We ran PW91 on beta-Si₃N₄ (0001) (P6₃/m) (5.8 Å film) and found that its ionization potential (IP) is 6.2 eV. When a two-dimensional structure of BiSbTe₃ is calculated with r²SCAN (remark: doubtful), the ionization potential (IP) is 5.3 eV. We ran PBE on SrPbCl₄ (112̄0) (R3̄m) (7.5 Å film) and found that its ionization potential (IP) is 6.3 eV. We ran PBE+D3(BJ) on ordered InP₀.₅As₀.₅ (110) (I4̄2d) (8.5 Å film) and found that its ionization potential (IP) is 5.0 eV.